DFT results

With PBEsol, we obtain for an iridium dopant on an aluminum site (Ir_{Al}) in chalcopyrite copper aluminium diselenide (sublattice concentration 1/10) (remark: doubtful) a net μ_spin per cell of 0.243 μB and a largest atomic spin magnetic moment of 0.099 μB.

Calculations on a neutral oxygen vacancy defect (Va_{O}) (next to 1 Mo) in TiV₂MoO₁₀ (P4) (supercell of 28 atoms) with PBEsol (remark: doubtful: the moment doesn't fit the electron count, so bands are partly filled on this k-mesh) yield a net μ_spin per cell of 1.679 μB and a largest atomic spin magnetic moment of 0.487 μB.

With BEEF-vdW, we obtain for a neutral indium vacancy defect (Vac_{In}) in Sc₃In₂AlN₆ (P2/m) (supercell of 24 atoms) (remark: doubtful: the moment doesn't fit the electron count, so bands are partly filled on this k-mesh) a net μ_spin per cell of 2.586 μB and a largest atomic spin magnetic moment of 0.345 μB.

With PBEsol, we obtain for Hg substituting for Bi in Bi4Si3O12 (I-43d) (1 in 8) (remark: doubtful) a net μ_spin per cell of 0.082 μB and a largest atomic spin magnetic moment of 0.005 μB.

With r2SCAN+rVV10, we obtain for a neutral strontium vacancy defect (Vac_{Sr}) in Sr₂CoCuP₂ (P-6m2) (supercell of 24 atoms) (remark: doubtful) a net μ_spin per cell of 6.999 μB.

Calculations on a neutral strontium vacancy defect (Vac_{Sr}) in BaSr₂CrF₈ (P-1) (supercell of 36 atoms) with PBEsol+SOC yield a net μ_spin per cell of 9.996 μB, a largest atomic spin magnetic moment of 3.640 μB and a magnitude of the largest atomic orbital magnetic moment of 0.040 μB.

Calculations on a manganese dopant on a copper site (Mn_{Cu}) in ZrCuGa (Pnma) (sublattice concentration 1/8) with HSE06 (remark: doubtful) yield a net μ_spin per cell of 4.883 μB.

With LDA, we obtain for a bismuth dopant on a tellurium site (Bi_{Te}) in Ag₂HgGeS₃Te (Cm) (sublattice concentration 1/4) (remark: doubtful) a net μ_spin per cell of 0.459 μB and a largest atomic spin magnetic moment of 0.148 μB.

With r2SCAN, we obtain for a bismuth dopant on a tellurium site (Bi_{Te}) in copper indium telluride (I-42d) (sublattice concentration 1/16) (remark: doubtful: the moment doesn't fit the electron count, so bands are partly filled on this k-mesh) a net μ_spin per cell of 0.746 μB and a largest atomic spin magnetic moment of 0.115 μB.

With r2SCAN, we obtain for a neutral oxygen vacancy defect (Vac_{O}) (site 2 of 3) in NaSr₂RuO₆ (P2₁/c) (supercell of 40 atoms) a net μ_spin per cell of 6 μB and a largest atomic spin magnetic moment of 0.953 μB.

Calculations on an antimony dopant on a selenium site (Sb_{Se}) (next to 1 Cr and 2 V) in V₃CrSe₈ (R-3m) (sublattice concentration 1/16) with HISS (remark: doubtful) yield a net μ_spin per cell of 12.37 μB.

Calculations on a silver dopant on a lead site (Ag_{Pb}) (7-fold site) in Pb₃Zr₂TiO₉ (Cm) (sublattice concentration 1/9) with r2SCAN+rVV10 yield a net μ_spin per cell of 1 μB and a largest atomic spin magnetic moment of 0.328 μB.

Calculations on a cadmium dopant on an indium site (Cd_{In}) (6-fold site) in magnesium indium oxide (Imma) (sublattice concentration 1/8) with r2SCAN yield a net μ_spin per cell of 1 μB and a largest atomic spin magnetic moment of 0.195 μB.

Calculations on a europium dopant on a strontium site (Eu_{Sr}) (14-fold site) in Sr₅Bi₃ (P6₃/mcm) (sublattice concentration 1/20) with PBEsol (remark: doubtful) yield a net μ_spin per cell of 5.15 μB.

Calculations on a sodium dopant on a molybdenum site (Na_{Mo}) in 2H-molybdenum disulphide (sublattice concentration 1/18) with rVV10 (remark: doubtful: the moment doesn't fit the electron count, so bands are partly filled on this k-mesh) yield a net μ_spin per cell of 1.112 μB and a largest atomic spin magnetic moment of 0.125 μB.

With r2SCAN+rVV10, we obtain for a neutral B vacancy (site 2 of 5) in LiB6C (Amm2) (64-atom cell) a net μ_spin per cell of 1 μB and a largest atomic spin magnetic moment of 0.389 μB.